TiRuSi in Pnma (+1% uniaxial deformation along [010]) was studied in PBEsol, where its elastic strain energy equals 0.526 meV atom⁻¹ and its applied uniaxial stress (σ > 0 for tension) equals 1.201 GPa. Within HSE06, Fr4HgP2 in R-3m is found to have a theoretical minimum direct energy gap of 1.169 eV and a harmonic average of the effective mass of holes over crystal directions of 0.995 mₑ. Within r2SCAN, Ba2Pd6GeAs in R-3m is found to have an elastic stiffness c33 of 123.2 GPa, an elastic stiffness c44 of 20.99 GPa, a Hill-averaged Poisson ratio of 0.377, a longitudinal wave velocity of the polycrystalline aggregate of 3.927 km/s, an aggregate shear-wave velocity VS of 1.748 km/s and a θD^el of 210.3 K. Mo3Pt5 in Pbam was studied in BEEF-vdW, where its density of states N(E) averaged over approximately EF ± 0.4 eV equals 1.083 states/eV per atom and its total energy with respect to the P4/mmm structure equals 94.66 meV atom⁻¹. Within LDA, Zr4Ag3Pt5Sn4 in P-43m is found to have a density of states N(E) averaged over approximately EF ± 0.4 eV of 0.427 states/eV per atom. CdHgZn2S4 in I-42m was studied in HSE06, where its volume per atom equals 22.7 Å^3/atom. CaMg5Se6 in C2/m (-0.8% biaxial strain parallel to (100)) was studied in PBEsol, where its volume per atom equals 20.8 Å^3/atom. Within rSCAN, SnNiIn2 in P3m1 is found to have a density of states N(E) averaged over approximately EF ± 0.2 eV of 0.507 states/eV per atom. NaAgBaMnV2O8 in P3m1 was studied in PBEsol, where its formation energy from the elements equals -2.18 eV per atom. Within BEEF-vdW, ordered Cs0.5Rb0.5HCl2 in I422 (at 0.5 GPa) (remark: doubtful) is found to have a harmonic average of the effective mass of holes over crystal directions of 1.644 mₑ. Within PET-OMat-S+D3(BJ) (machine-learned potential), ordered Cs0.5K0.5GeAs in P3m1 is found to have an elastic stiffness c44 of 21.53 GPa, a Hill-averaged Poisson ratio of 0.238, a longitudinal wave velocity of the polycrystalline aggregate of 3.483 km/s, an aggregate shear-wave velocity VS of 2.042 km/s and a θD^el of 220.1 K. Within SevenNet-l3i5+D3(BJ) (machine-learned potential), SrSc2O4 in Ama2 is found to have a lowest zone-centre optic mode frequency (negative when imaginary) of -49.99 cm⁻¹.